With PBEsol+U+SOC, we obtain for a (001)-oriented NiEuSi2 surface [#63] (4.0 Å thick film) (remark: not the ground state) a net moment of 1.83 μB/atom.